Computed values

At the optB88-vdW//rev-vdW-DF2 level, the reaction HI* → H* + I* on Ru(0001) precovered with 1.3 hfac per nm² (1.59 nm² cell, hfac: hexafluoroacetylacetonate) (remark: the same calculation in rev-vdW-DF2 missed its lab check on clean surfaces' barriers; the clean surface's value is doubtful; the saddle is mainly another motion than the bond's breaking; the clean surface's cell may differ in width) shows an energy of the transition state less that on the clean surface, both relative to the gas of -0.16 eV.
According to RPBE on rescaled r2SCAN geometries, a free-standing 1.16 nm diameter [2-1-10] nanowire of Ti (space group P63/mmc) (18 atoms per repeat) (remark: this method missed its lab check on elements' work functions; partly reconstructed from the ideal cut) has a work function of 3.57 eV.